Calculated properties

Within PET-OMat-S (machine-learned potential), In3GaSb4 (R-3m) is found to have a G_H of 9.57 GPa, a modulus of elasticity (Hill average) of 26.89 GPa, a C11 of 61.72 GPa, a C12 of 31.73 GPa, a C13 of 48.07 GPa and a C33 of 58.38 GPa.